F-43m GaP(110) covered by Fm-3m NiSi2(110)
functional: r2SCAN+rVV10
remark: this method failed a lab check: work of separation
ideal work of separation: 1.57 J/m2

Fm-3m Au(111) covered by Pm-3m BaNbO3(111)
functional: r2SCAN+rVV10
ideal work of separation: 2.97 J/m2
smallest cross-interface atomic separation: 2.74 angstrom
contact potential difference Φ(BaNbO3) − Φ(Au): -1.07 eV

Pm-3m BaSnO3(110) covered by Fddd TiSi2(001), fit 2
functional: r2SCAN+rVV10
remark: this method failed a lab check: work of separation
ideal work of separation: 2.52 J/m2

Ti5Zn2GaN2 [P-6m2, #187]
functional: r2SCAN meta-GGA
ρ: 5.68 g/cm^3
signed distance to the hull of all other phases (positive above): 98 meV atom⁻¹
E_coh: 4.86 eV per atom
total density of states (TDOS) at EF: 0.47 per eV per atom

P-3m1 TiTe2(0001) on Fm-3m BaS(100)
functional: r2SCAN+rVV10
remark: this method failed a lab check: work of separation
ideal work of separation: 0.388 J/m2

P21/m HfTe3(001) on Pm-3m SrTiO3(100)
functional: r2SCAN+rVV10
smallest cross-interface atomic separation: 3.22 angstrom
interface dipole Δ: -0.464 eV

F-43m AlSb(111)B covered by P4_2/mnm TaO2(100)
functional: r2SCAN+rVV10
remark: this method failed a lab check: work of separation
ideal work of separation: 0.716 J/m2

film of Ir3Ta on a-Al2O3
functional: r2SCAN with HSE06 band edges
remark: a learned potential made the glass; doubtful
ΦBp: 3.61 eV